{"formula": "an O vacancy with 2 N in place of 2 O beside it near the interface of amorphous HfO2 on amorphous In2O3", "case": "2.0 Å into the amorphous HfO2 from interface 1", "xc": "HSE06", "remark": "one site in one model; one charge is only metastable; a nearby site is lower; a lower state of another sort isn't counted; includes a wider rearrangement of the stack; an unsure charge correction; this method missed its lab check", "+5/+4 trap level above the valence band edge of amorphous In2O3 [eV]": 2.14}